DFT results

Task: estimate the r2SCAN result for SrNi$_{2}$Al$_{9}$ (space group P6/mmm).
Answer: density ρ 3.542 g/cc, average nearest-neighbour interatomic distance 2.516 Å, a-axis lattice constant 7.868 Å, unit-cell parameter c 3.916 Å and average Ni-site bond length (9 nearest neighbors) 2.461 Å

Task: estimate the r2SCAN result for Ti$_{3}$Cu$_{2}$ (space group I4/mmm).
Answer: density ρ 6.101 g/cc, average nearest-neighbour interatomic distance 2.622 Å, a-axis lattice constant 3.079 Å, unit-cell parameter c 15.54 Å and average Ti-site bond length (14 nearest neighbors) 2.908 Å

Q: What does r2SCAN give for Sr$_{2}$AuZn (space group R3m)?
A: The density ρ is 5.216 g/cc, the average nearest-neighbour interatomic distance is 2.959 Å, the a-axis lattice constant is 4.534 Å, the unit-cell parameter c is 23.48 Å and the average Au-site bond length (3 nearest neighbors) is 2.617 Å.

Task: estimate the r2SCAN result for ordered Mg$_{1.5}$Zn$_{0.5}$CuSi (space group P3m1).
Answer: density ρ 4.125 g/cc, average nearest-neighbour interatomic distance 2.536 Å, a-axis lattice constant 4.094 Å, unit-cell parameter c 8.916 Å and average Cu-site bond length (3 nearest neighbors) 2.386 Å